Simulation summary

Formula & Symmetry & Case & Functional & Remark & WF [eV] \\
\hline
Sb1 Sc2 Te1 & P6₃/mmc, hexagonal & (112̄0) face, 10.2 Å thick film & r2SCAN meta-GGA & - & 3.81 \\
Y-Ni-Al compound YNi₂Al₂ & I4/mmm, tetragonal & (100) face, 8.1 Å thick film & HSE06 hybrid DFT & - & 4.08 \\
Sc2PdCuAl4 & Amm2 & (010) surface, 10.3 Å film & GGA-PBEsol & - & 4.29 \\
scandium ruthenium germanide Sc₆RuGe₂ & P6̄2m, hexagonal & (101̄0) face, 12.5 Å thick film & r2SCAN meta-GGA & - & 2.97 \\
vanadium tin selenide V₂Sn₃Se₁₀ & C2/m, monoclinic & 2D sheet, 1-layer & r2SCAN meta-GGA & - & 5.77 \\
BaLaAu4 & P6/mmm & (11-20) surface, 4.8 Å film & HISS & - & 3.90 \\
BaMg & P4/mmm & (101) surface, 12.1 Å film & DFT-LDA & - & 1.69 \\
At1 Ca1 F1 & - & Na_Ca in a sheet, site fraction 1/8 & GGA-PBEsol & doubtful & 5.68 \\
Au2Ag7Ga2 & C2/m & (110) surface, 13.9 Å film & r2SCAN meta-GGA & - & 4.31 \\
titanium tantalum niobium carbide TiTa₂NbC₄ & P4/mmm, tetragonal & (110) face, 11.0 Å thick film & r2SCAN meta-GGA & - & 3.59 \\
Pd-Ag-Sn compound Pd₂AgSn₄ & R3̄m, rhombohedral & (101̄1) face, 11.2 Å thick film & HSE06 hybrid DFT & - & 4.35 \\
C2 N2 Nb1 Ti3 & R3m, rhombohedral & (112̄0) face, 7.6 Å thick film & r2SCAN+rVV10 & - & 3.47 \\